Calculated properties

[r²SCAN] KAlSiO4 (space group P31c): valence-band separation E_v1 − E_v2 = 0.00 eV
[r²SCAN] monoclinic GeNb2O6 (space group Cc): valence-band separation E_v1 − E_v2 = 0.76 eV
[r2SCAN+rVV10] triclinic C20H24N2O6S2 (space group P-1): valence-band separation E_v1 − E_v2 = 0.12 eV
[r2SCAN+rVV10] CsKGa2Br8 (space group R-3): valence-band separation E_v1 − E_v2 = 0.00 eV
[r2SCAN+rVV10] C9H17NO2 (space group P-1): valence-band separation E_v1 − E_v2 = 0.07 eV
[r²SCAN] tetragonal Ba2TmO3Cl (space group P4/nmm): valence-band separation E_v1 − E_v2 = 0.00 eV
[r2SCAN+rVV10] tetragonal calcium bismuth oxide Ca4Bi2O (space group I4/mmm): valence-band separation E_v1 − E_v2 = 0.00 eV
[r²SCAN] Rb2Hg(CO3)2 (space group C2/m): valence-band separation E_v1 − E_v2 = 0.57 eV